With r²SCAN, we obtain for RhSr (space group No. 63) a mass per unit volume of 5.73 g/cm³, an energy above the convex hull of competing phases of 3 meV/atom, an energy of cohesion of 3.86 eV/atom and a DOS(EF) of 0.57 per eV per atom. With r²SCAN, we obtain for FMgO5Sr2Ta (110) (space group No. 8) a γ_surf of 1.20 J m-2. Calculations on the (10-1) surface of Au5Zn (space group C2/m) with DFT-LDA yield a vacuum work function of 5.33 eV. Calculations on VSe2 (vanadium diselenide) (space group No. 58) with r2SCAN+rVV10 yield a highest magnetic moment on any atom of 2.13 Bohr magnetons, a saturation magnetisation μ_0M_s of 0.00 T and an energy change from FM to the most stable non-FM ordering of -56 meV per magnetic atom. Calculations on ordered ZnTe0.75Se0.25 (space group No. 215) with HSE yield a theoretical Eg (direct) of 2.09 eV. Calculations on Ca2SnO4 (calcium orthostannate) (space group No. 55) with DD-r2SCANH with spin-orbit coupling yield an excess of the smallest direct bandgap over the fundamental bandgap at the DD-r2SCANH level of 0.11 eV. With r2SCAN+rVV10, we obtain for HNOSn (01-15) (space group No. 160) (remark: may be polar) a γ_surf of 1.15 J m-2. With r2SCAN+rVV10, we obtain for Ag3S6TaTi (space group No. 143) a total magnetic moment per atom of 0.00 μB/atom.